According to PBE0-D3(BJ)/SMD//B3LYP-D4 with 12 explicit outer waters, the aqueous equilibrium [Ce(H2O)9]⁴⁺ + C2H4NO2⁻ ⇌ [Ce(C2H5NO2)(OH)(H2O)5]³⁺ + 3 H2O (ligand, in any protonation state: glycinate) (remark: the same calculation in ωB97M-V/SMD missed its lab check; the method's mean absolute error on like measurements is 2.2 log units) has a log10 K_assoc at T = 25 °C of 15.8.
According to r2SCAN-D4/SMD//B3LYP-D4 with no outer waters, the aqueous equilibrium [Co(NH2OH)(H2O)5]²⁺ + NH2OH ⇌ [Co(NH2OH)2(H2O)4]²⁺ + H2O (ligand, in any protonation state: hydroxylamine) (remark: the same calculation in ωB97M-V/SMD missed its lab check; the method's mean absolute error on like measurements is 8.8 log units) has a log10 K_assoc at T = 25 °C of 3.9.
At the r2SCAN-D4/SMD//B3LYP-D4 with 12 explicit outer waters level, the aqueous complexation reaction [In(NH₂OH)₂(H₂O)₄]3+ + NH₂OH = [In(NH₂OH)₃(H₂O)₃]3+ + H₂O (ligand, in any protonation state: hydroxylamine) (remark: the same calculation in ωB97M-V/SMD missed its lab check; the method's mean absolute error on like measurements is 1.9 log units) shows a log10 K_assoc at T = 25 °C of 2.2.
According to LC-ωPBE-D3(BJ)/SMD//B3LYP-D4 with no outer waters, the reaction [Pd(H₂O)₄]²⁺ + C₂O₄²⁻ ⇌ [Pd(C₂O₄)(H₂O)₂] + 2 H₂O in aqueous solution (ligand, in any protonation state: oxalate) (remark: the same calculation in ωB97M-V/SMD missed its lab check; the method's mean absolute error on like measurements is 8.8 log units) has a log10 K_assoc at T = 25 °C of 24.9.
At the r2SCAN-D4/SMD//B3LYP-D4 with 12 explicit outer waters level, the aqueous complexation reaction [Cr(H₂O)₆]3+ + C₆H₅N₃ = [Cr(C₆H₅N₃)(H₂O)₅]3+ + H₂O (ligand, in any protonation state: benzotriazole) (remark: the same calculation in ωB97M-V/SMD missed its lab check; the method's mean absolute error on like measurements is 1.9 log units) shows a log10 K_assoc at T = 25 °C of 0.3.
According to ωB97M-V/SMD//B3LYP-D4 with 12 explicit outer waters, Cu(NO₃)(H₂O)₅+ + NO₃- = Cu(NO₃)₂(H₂O)₄ + H₂O (aqueous) (ligand, in any protonation state: nitrate) (remark: this method missed its lab check; the method's mean absolute error on like measurements is 1.8 log units) has a log10 K_assoc at T = 25 °C of 0.4 and a standard Gibbs free energy of reaction at 25 °C of -2.1 kJ mol⁻¹.
At the ωB97M-V/SMD//B3LYP-D4 with 12 explicit outer waters level, the aqueous complexation reaction [Cr(NH₃)₃(H₂O)₃]3+ + NH₃ = [Cr(NH₃)₄(H₂O)₂]3+ + H₂O (remark: this method missed its lab check; the method's mean absolute error on like measurements is 1.8 log units) shows a log10 K_assoc at T = 25 °C of 3.9 and a standard Gibbs free energy of reaction at 25 °C of -22.4 kJ mol⁻¹.
According to r2SCAN-D4/SMD//B3LYP-D4 with 12 explicit outer waters, the reaction [Cu(H₂O)₆]²⁺ + C₇H₃NO₄²⁻ ⇌ [Cu(C₇H₃NO₄)(H₂O)₂] + 4 H₂O in aqueous solution (ligand, in any protonation state: dipicolinate) (remark: the same calculation in ωB97M-V/SMD missed its lab check; the method's mean absolute error on like measurements is 1.9 log units; a structure keeps a stray imaginary mode) has a log10 K_assoc at T = 25 °C of 16.7.